DFT results

Calculations on hydrogen in an interstitial position next to an aluminum-on-hafnium substitution (H$_{\mathrm{i}}$–Al$_{\mathrm{Hf}}$) in monoclinic hafnium dioxide (charge +1, spin 1/2, about C1 symmetry, nucleus: Hf with 7 O at 2.03 to 2.20 Å, 2.2 Å from the atom with the most spin) with HSE06 (remark: a lower, rearranged state exists; the isotropic part lacks core polarization) yield a principal ¹⁷⁷Hf hyperfine value (smallest in size) of -14.3 MHz, a principal ¹⁷⁷Hf hyperfine value (middle in size) of -15.5 MHz and a principal ¹⁷⁷Hf hyperfine value (largest in size) of -16.8 MHz.